InP (indium phosphide), (110) biaxial strain, ε = -0.75% by Vashishta (force field) -> E_strain 1.094 meV/atom, mean biaxial stress (tension positive) -0.929 GPa
SnSi2Ge3 [No. 119], under uniaxial strain of -1% in the [001] direction by GFN1-xTB (tight binding) -> E_strain 0.452 meV/atom, uniaxial stress σ (positive in tension) -0.584 GPa
roquesite (copper indium sulfide), (100) biaxial strain, ε = -3% by DFT-PBEsol -> E_strain 9.144 meV/atom, mean biaxial stress (tension positive) -2.390 GPa
hcp Ru [P63/mmc], -3% uniaxial strain along [11-20] by PET-OMAD-S (machine-learned potential) -> E_strain 20.34 meV/atom, uniaxial stress σ (positive in tension) -16.82 GPa
KNaBa2Br6 [R3], +0.75% biaxial strain in the (0001) plane by DFT-PBEsol -> E_strain 0.285 meV/atom, mean biaxial stress (tension positive) 0.160 GPa
CrTiSi3C5 [P3m1], -1% biaxial strain in the (0001) plane by CHGNet 0.3.0 (machine-learned potential) -> E_strain 1.748 meV/atom, mean biaxial stress (tension positive) -3.021 GPa
MnTe [Cmc21], +2.4% uniaxial strain along [100], other dimensions held by MACE-MPA-0 (machine-learned potential) (remark: doubtful) -> E_strain 3.118 meV/atom, uniaxial stress σ (positive in tension) 1.280 GPa
RbIn4I5 [I4/m], +1.5% biaxial strain in the (001) plane by DFT (LDA) -> E_strain 2.826 meV/atom, mean biaxial stress (tension positive) 0.751 GPa
CaLaRu2Sn2 [No. 99], biaxially strained by +4.5% in the (001) plane, cell otherwise fixed by MACE-MPA-0 (machine-learned potential) -> E_strain 46.60 meV/atom, mean biaxial stress (tension positive) 6.085 GPa
moganite (SiO2) [C2/c], +1.5% biaxial strain in the (010) plane, other dimensions held by BKS (force field) (remark: doubtful) -> E_strain 3.553 meV/atom, mean biaxial stress (tension positive) 3.061 GPa
Tl2CdZnF6 [No. 123], biaxially strained by +2.4% in the (001) plane, cell otherwise fixed by SevenNet-0 (machine-learned potential) -> E_strain 7.539 meV/atom, mean biaxial stress (tension positive) 2.855 GPa
wurtzite beryllium sulfide, biaxially strained by +2% in the (0001) plane, cell otherwise fixed by PET-MAD-S 1.6 (machine-learned potential) -> E_strain 8.538 meV/atom, mean biaxial stress (tension positive) 4.525 GPa